Simulation summary

* one Pb atom on unsupported monolayer 1H-MoS2 with a 21.8° tilt boundary of pentagon-heptagon pairs, Mo-Mo bonded, saddle-point geometry for through-sheet diffusion: r²SCAN+rVV10 (remark: the spin state depends on the k-mesh) Hirshfeld spin moment of Pb 0.02 Bohr magnetons, total magnetic moment 2 Bohr magnetons